Calculated properties

r2SCAN meta-GGA run on Li_i in amorphous ZnSnO3, net charge +1, mean of the cells (remark: a learned potential made the glass) finished: atoms-in-molecules charge of Li in the pre-migration state = 0.91 e, M_tot at the migration IS = 0 μB, nearest-neighbour distance of Li in the initial state of migration = 1.91 Å, lattice strain energy of the amorphous network before the migration jump = 0.64 eV
r2SCAN+rVV10 run on one Li atom on suspended single-layer 1H-MoS2 with a pair of neighbouring V_S in the upper face, relaxed adsorption geometry, approach from above finished: q_Bader(Li) = 0.91 e, Hirshfeld magnetic moment of Li = 0.01 μB, net spin moment = 1 μB, shortest Li-S distance = 2.55 Å, shortest Li-Mo distance = 2.93 Å
r2SCAN+rVV10 run on single Li atom on free-standing graphene with a three-atom vacancy, as adsorbed finished: q_Bader(Li) = 0.90 e, Hirshfeld magnetic moment of Li = 0.00 μB, net spin moment = 0 μB, shortest Li-C distance = 2.01 Å
r2SCAN meta-GGA run on copper (space group Fm-3m, no. 225), cleavage fracture on a (111) plane decorated with Li_Cu substitutional defects, Li in the uncleaved crystal, Li areal density 4.52 nm⁻², i.e. 1 per 4 primitive 2D cells, uncharged cell, interlayer spacing 2.06 Å at the cut finished: Li Bader charge = 0.84 e, minimum Li-Cu distance = 2.527 Å, length increase ΔL perpendicular to the sheet = 0.02 Å